Within r2SCAN+rVV10, rhombohedral LaAg2LiCl6 [No. 146] is found to have a V/N of 24.4 Å³ per atom.